Compound  Symmetry  System  Theory  Remark  Result
GaP  No. 216  substitutional As on the Ga site at the P core of the Lomer edge dislocation, Burgers vector 1/2⟨110⟩, line along ⟨110⟩, glide plane (001), core structure: 5/7 ring, one defect per 15.4 Å of line  DFT-r2SCAN  the crystal between the cell's cores is strongly sheared  dNN(As) at the dislocation core, q = 0 2.44 Å; Löwdin atomic charge of As at the dislocation core (defect charge state 0) 0.24 e; lowest-energy site to core center distance (q = 0) 3.4 Å; excess Voronoi volume of its most stable site in the clean dislocation core, for charge state 0 18.0 %
SiC  No. 186  Si-site As at the Si-core 90° partial (Shockley type, basal plane), 4H polytype, Burgers vector 1/3⟨1-100⟩, line along ⟨11-20⟩, glide plane (0001), core structure: glide set, with the double-period reconstruction, one defect per 12.3 Å of line  DFT-r2SCAN  -  nearest-neighbor distance of As in bulk, q = +1 1.92 Å; Löwdin charge of As in the bulk, charge state +1 1.20 e
Ge  Fd-3m  As on Ge's site at the Lomer edge dislocation, Burgers vector 1/2⟨110⟩, line along ⟨110⟩, glide plane (001), core structure: 5/7 ring, one defect per 16.1 Å of line  DFT-r2SCAN  the crystal between the cell's cores is strongly sheared  dNN(As) at the dislocation core, q = +1 2.40 Å; Löwdin atomic charge of As at the dislocation core (defect charge state +1) 0.11 e; lowest-energy site to core center distance (q = +1) 4.5 Å; excess Voronoi volume of its most stable site in the clean dislocation core, for charge state +1 -10.7 %